## diamond cubic Si (Fd-3m), S on Si's site next to interstitial C, charge +1, spin 1/2, about Cs symmetry, nucleus: Si with 1 C at 1.89 Å and 3 Si at 2.34 to 2.43 Å, 1.89 Å from the atom with the most spin
PBEsol on HSE06 geometries results
remark: another electronic state than HSE06's
∫(ρ↑ − ρ↓) dV over the atom's Voronoi cell: 0.013 electrons

## bare tungsten(110), bis(ethylbenzene)molybdenum adsorbed on a full inhibitor layer of butanethiol (bound by BuSH → C4H9* + S* + ½ H2; 2.7 per nm²), less one molecule per cell,, 1.48 nm² cell, gas at 10 Pa
transition-state theory on rev-vdW-DF2//r2SCAN+rVV10 results
remark: not checked against measurements; a structure isn't fully relaxed; with estimated vibrations
log10 of the equilibrium fractional coverage of the molecular (non-dissociated) precursor state at 250 °C, ignoring its reactions: -5.2

## 4H-silicon carbide, interstitial hydrogen atom paired with silicon-site germanium (H_i–Ge_Si), 4H polytype, charge +1, Cs symmetry
PBEsol at r2SCAN's lattice results
length of the defect's H-C bond: 1.134 angstrom

## amorphous HfO2 between TiN(001) electrodes with 5.2 more O per nm², Ti atom (bonded to 4 N at 2.02 to 2.20 Å and 2 O at 2.07 to 2.23 Å; 2.2 Å from the defect's centre; in the electrode's outer plane) at an N vacancy (in the electrode's outer plane) in a stack
PBEsol ΔSCF on r2SCAN geometries results
remark: atoms' shifts narrowly missed their lab check; one small model of the interface; the stack has a lower, rebuilt form; atoms move off their sites
E_B(Ti 2p3/2) relative to E_F, calibrated to one measured peak: 456.32 eV
Ti 2p XPS peak shift on the binding-energy scale, measured from the mean position inside the defect-free electrode: 0.81 eV
Ti 2p binding energy shift due to initial-state effects, relative to the line averaged over the electrode interior before the defect is introduced: 1.00 eV
Ti 2p final-state shift vs. the mean peak position in the electrode interior in the absence of the defect: -0.19 eV